formula & system & functional & remark & result \\
\hline
O vacancy near the interface of SiO₂ on Si₃N₄ & 0.4 Å into the amorphous SiO2 from interface 1, at a site bonded to 2 Si & HSE06 & one site in one model; the carrier is trapped on other atoms nearby; this method missed its lab check & transition level above valence band of amorphous Si3N4 (0/-1) 3.22 eV; transition level below conduction band of amorphous Si3N4 (0/-1) 1.22 eV; transition level above valence band of amorphous SiO2 (0/-1) 5.64 eV; transition level below conduction band of amorphous SiO2 (0/-1) 1.83 eV; transition level above valence band of amorphous Si3N4 (-1/-2) 3.81 eV; transition level below conduction band of amorphous Si3N4 (-1/-2) 0.63 eV \\
N vacancy in the vicinity of the a-Si₃N₄/a-Al₂O₃ interface & 0.2 Å into the amorphous Si3N4 from interface 2, at a site bonded to 2 Al + 2 Si & TASK & one site in one model; a metastable level in HSE06; the defect moves or rebonds away from this site; includes a wider rearrangement of the stack; the same calculation in HSE06 missed its lab check & transition level above valence band of amorphous Si3N4 (+2/+1) 0.54 eV \\